Calculated properties

Task: estimate the PET-MAD-S 1.6+D3(BJ) (machine-learned potential) result for a P-for-S substitution (P_{S}) (site 5 of 6) in MoWS3Te (space group P3m1, no. 156) (site fraction 1/18).
Answer: energy of substitution 1.46 eV

Task: estimate the LDA result for a Br-for-S substitution (Br_{S}) (next to 3 Zr) in TiZrS4 (space group P-3m1, no. 164) (site fraction 1/16) (remark: doubtful: it includes the strain energy of another functional's geometry).
Answer: energy of substitution -0.36 eV

Q: What does PBE+D3(BJ) give for Cl substituting for Se in ZrSe2 (space group P-3m1) (under +0.75% of biaxial strain in the (0001) plane, 1 in 18) (remark: doubtful)?
A: The energy of substitution is -0.86 eV.

Task: estimate the PBE+rVV10L result for a Nb-for-Ta substitution (Nb_{Ta}) in TaWTiC3 (space group I4mm, no. 107) (site fraction 1/5) (remark: doubtful: it includes the strain energy of another functional's geometry).
Answer: energy of substitution 0.10 eV